Simulation summary

RbCr(C₂O₄)₂·2H₂O in C2/m, No. 12 by r2SCAN+U → Cr quadrupolar coupling magnitude 8.88 MHz, frequency of the uppermost Cr NQR line 4.44 MHz, main component V_zz of the EFG tensor at H 3.00 ×10²¹ V/m², EFG asymmetry parameter η at the H site 0.15, H quadrupolar coupling magnitude 0.207 MHz, frequency of the uppermost H NQR line 0.163 MHz
MnCrY₂Si₂C in Cm, No. 8 by DFT-r2SCAN → Mn quadrupolar coupling magnitude 34.7 MHz, frequency of the uppermost Mn NQR line 10.1 MHz, main component V_zz of the EFG tensor at C -2.11 ×10²¹ V/m², EFG asymmetry parameter η at the C site 0.45
Ti2Cu in I4/mmm by DFT-r2SCAN → Cu quadrupolar coupling magnitude 21.2 MHz, frequency of the uppermost Cu NQR line 10.6 MHz
LaPdAlGe2 in I-4m2 by DFT-r2SCAN → Pd quadrupolar coupling magnitude 26.3 MHz, frequency of the uppermost Pd NQR line 7.90 MHz, main component V_zz of the EFG tensor at Al -0.91 ×10²¹ V/m², EFG asymmetry parameter η at the Al site 0.00, Al quadrupolar coupling magnitude 3.24 MHz, frequency of the uppermost Al NQR line 0.972 MHz
AgCaSr₂ in Cmcm, No. 63 by DFT-r2SCAN → Ca quadrupolar coupling magnitude 1.33 MHz, frequency of the uppermost Ca NQR line 0.280 MHz, main component V_zz of the EFG tensor at Ag -3.40 ×10²¹ V/m², EFG asymmetry parameter η at the Ag site 0.89
InCuI₃Br in P1, No. 1 by r2SCAN+rVV10 → In quadrupolar coupling magnitude 21.3 MHz, frequency of the uppermost In NQR line 3.50 MHz, main component V_zz of the EFG tensor at Br 31.4 ×10²¹ V/m², EFG asymmetry parameter η at the Br site 0.69, Br quadrupolar coupling magnitude 234 MHz, frequency of the uppermost Br NQR line 126 MHz
RuIn₂BiO₈ in Cmmm, No. 65 by DFT-r2SCAN → In quadrupolar coupling magnitude 70.0 MHz, frequency of the uppermost In NQR line 11.7 MHz, main component V_zz of the EFG tensor at Ru -18.7 ×10²¹ V/m², EFG asymmetry parameter η at the Ru site 0.29, Ru quadrupolar coupling magnitude 208 MHz, frequency of the uppermost Ru NQR line 61.4 MHz
Zn₃Pt₂Ca in P6/mmm, No. 191 by DFT-r2SCAN → Zn quadrupolar coupling magnitude 28.1 MHz, frequency of the uppermost Zn NQR line 8.13 MHz